Fe3Rh7O15 [P63/mcm, hexagonal] by r2SCAN+U -> heat of formation -1.08 eV/atom
Fe2Ni2PdAs4 [Pmn21, orthorhombic] by r2SCAN+rVV10 -> heat of formation -0.22 eV/atom
TeSO [P-1, triclinic] by r2SCAN+rVV10 -> heat of formation -0.51 eV/atom
diphosphorus pentaselenide (P2Se5) [P-1, triclinic], no spin by DFT-r2SCAN -> heat of formation -0.03 eV/atom